Computed values

CsMg<sub>2</sub>Hg<sub>2</sub>As<sub>3</sub> (space group Pmmm)
functional: DFT (PBEsol)
atomic volume: 26.5 Å³ per atom

Hg<sub>3</sub>Zn<sub>3</sub>Se<sub>5</sub>Te (space group P3m1)
functional: HLE16
calculated lowest direct band-gap energy E<sub>dir</sub>: 0.659 eV

C7H5As (space group Pc)
functional: PET-OMAD-S+D3(BJ) (machine-learned potential)
atomic volume: 11.6 Å³ per atom

Sn<sub>7</sub>S<sub>2</sub>Se<sub>2</sub>Te<sub>3</sub> (space group R-3m), +2.4% isotropic strain within the (0001) plane
functional: DFT (PBEsol)
atomic volume: 27.9 Å³ per atom

HfMn<sub>2</sub>Zn<sub>3</sub> (space group P4/mmm)
functional: r2SCAN meta-GGA
remark: not the ground state
mean density of states in a window of roughly ±0.2 eV centred on E<sub>F</sub>: 0.561 states/eV per atom
spin polarization near E<sub>F</sub>: -21.89 %
shear modulus (VRH average): 41.58 GPa
VRH-averaged elastic modulus E: 109.1 GPa
C<sub>11</sub>: 120.1 GPa
C<sub>12</sub>: 92.31 GPa

LiTiPtGa (space group P4/nmm)
functional: r2SCAN meta-GGA
reflectance at 589 nm: 53.62 %
real refractive index (589 nm): 3.414
optical extinction coefficient at a wavelength of 589 nm: 3.156
real refractive index (193 nm): 1.362
optical extinction coefficient at a wavelength of 193 nm: 2.390

Li<sub>2</sub>CaAg<sub>2</sub>As<sub>2</sub> (space group R-3m), +1.5% uniaxial strain parallel to [0001]
functional: PET-MAD-S 1.6 (machine-learned potential)
strain-induced change in total energy: 0.995 meV atom⁻¹
uniaxial stress (+ tensile, − compressive): 1.150 GPa

Sc<sub>6</sub>CN<sub>2</sub> (space group C2/m)
functional: HSE06 hybrid DFT
atomic volume: 16.4 Å³ per atom

SrLi<sub>2</sub>Y<sub>3</sub>S<sub>6</sub> (space group C2/m)
functional: r2SCAN meta-GGA
average distance from the Sr site to its 6 nearest neighbors: 2.892 angstrom

Pt<sub>2</sub>Cu<sub>3</sub>Au<sub>3</sub> (space group P2/m), 67% unlike-species pairs, P2/m ordering
functional: r2SCAN meta-GGA
formation energy per atom: -0.09 eV atom⁻¹

Pd<sub>2</sub>Au<sub>2</sub>Sn (space group P3m1)
functional: MACE-MPA-0 (machine-learned potential)
shear modulus (VRH average): 8.70 GPa
VRH-averaged elastic modulus E: 25.40 GPa
C<sub>11</sub>: 120.2 GPa
C<sub>12</sub>: 113.2 GPa
C<sub>13</sub>: 69.15 GPa
C<sub>33</sub>: 198.8 GPa

SrCaPb (space group Pnma)
functional: HSE06 hybrid DFT
calculated lowest direct band-gap energy E<sub>dir</sub>: 0.659 eV

TiTe3Se (space group Ama2)
functional: MS2
mean density of states in a window of roughly ±0.2 eV centred on E<sub>F</sub>: 0.250 states/eV per atom

Cs2PoI6 (space group Fm-3m), +4.5% biaxial strain in the (110) plane, other dimensions held
functional: HSE12
calculated lowest direct band-gap energy E<sub>dir</sub>: 2.871 eV

AgAlSe<sub>2</sub> (space group Ibam)
functional: r²SCANh
calculated bandgap: 2.59 eV
lab value: AgAlSe2 (chalcopyrite, I-42d): band gap = 2.55 eV

Ag<sub>6</sub>TeO<sub>6</sub> (space group R-3)
functional: GW (G₀W₀@r²SCAN)
calculated bandgap: 1.28 eV

HfMnCrO<sub>6</sub> (space group P312), keeping the TiMnCrO<sub>6</sub> lattice
functional: SCAN+rVV10
calculated bandgap: 0.00 eV

La2Pd2O7 (space group Fd-3m)
functional: PET-MAD-S 1.6 (machine-learned potential)
shear modulus (VRH average): 75.80 GPa
VRH-averaged elastic modulus E: 199.0 GPa
C<sub>11</sub>: 253.3 GPa
C<sub>12</sub>: 138.6 GPa
C<sub>44</sub>: 91.37 GPa
isotropic Poisson ratio (VRH): 0.312

Na<sub>4</sub>SnP<sub>2</sub> (space group R-3m)
functional: r²SCAN+rVV10
remark: doubtful: it includes the strain energy of another functional's geometry
formation energy per atom: -0.26 eV atom⁻¹

AgGaSTe (space group Ima2), at 4.5 GPa
functional: HSE06 hybrid DFT
remark: doubtful: two programs disagree under PBEsol
volumetric mass density: 6.361 g/cm3

β-FeSi<sub>2</sub>
functional: HISS
calculated bandgap: 2.01 eV
lab value: band gap = 0.87 eV (β, pseudo-direct, approximate)

MnPt3O6 (space group Cmmm)
functional: HSE06 hybrid DFT
remark: not the ground state
atomic volume: 11.3 Å³ per atom

C<sub>4</sub>H<sub>10</sub>Se (space group P2<sub>1</sub>), at 2 GPa
functional: mTASK
direction-averaged hole mass m<sub>h</sub> (harmonic mean): 4.785 m₀

CdBr<sub>2</sub>, 2D sheet, in-plane uniaxial ε = +2%, ⊥ shortest lattice translation
functional: r2SCAN meta-GGA
mean distance to the closest neighbouring atom: 2.791 angstrom
vertical distance between the top and bottom atoms: 3.110 angstrom
minimum first-shell coordination distance d<sub>min</sub> of Cd: 2.791 angstrom
maximum first-shell Cd–neighbour separation r<sub>max</sub>: 2.827 angstrom
in-plane transverse strain: -0.636 %